DFT results

| compound | case | theory | remark | d(C–H) in the adsorbate [Å] | d(C–Si) in the adsorbate [Å] | longest silicon-hydrogen bond length in the adsorbate [Å] |
|---|---|---|---|---|---|---|
| SiH3CH3 adsorbed on Si-terminated tetragonal WSi2(112) precovered with 6.4 Br per nm² | 1.24 nm² cell | rev-vdW-DF2 | the surface itself rearranges; the layer has a lower arrangement that the search missed | 1.10 | 1.88 | 1.50 |